Computed values

| Compound | System | Method | Remark | Result |
|---|---|---|---|---|
| bare (110) face of Mo | one impact of a neutral 75 eV Ar atom, normal incidence, impact parameters 0.87 Å to top-layer Mo and 0.84 Å to Mo at depth 2.1 Å, slab at 0 K, depth measured from the topmost host atom, positive inward | r2SCAN molecular dynamics | one trajectory, not a mean | increase in potential energy at t = 0.7 fs -0.03 eV; increase in potential energy at t = 4.1 fs -0.01 eV; increase in potential energy at t = 7.5 fs 0.18 eV; increase in potential energy at t = 10.9 fs 1.20 eV; increase in potential energy at t = 14.4 fs 8.31 eV; increase in potential energy at t = 18.4 fs 33.67 eV |
| H/Si(111) (initially one H atop each surface Si) with 7.8 × 10¹⁴ cm⁻² of the H replaced by Br | recoil ejection of SiBr from the surface, individual trajectory after a 16.16 eV surface-normal kick toward the vacuum on SiBr as a whole, linked to the slab by 3 Si–Si bonds, its Si located 2.23 Å below the uppermost atom, 1.15 nm² cell at 0 K | r2SCAN molecular dynamics | - | increase in potential energy at t = 9.69 fs 0.82 eV; increase in potential energy at t = 19.92 fs 2.47 eV; increase in potential energy at t = 30.5 fs 4.07 eV; increase in potential energy at t = 41.6 fs 5.27 eV; increase in potential energy at t = 55.24 fs 6.32 eV; increase in potential energy at t = 67.69 fs 7.29 eV |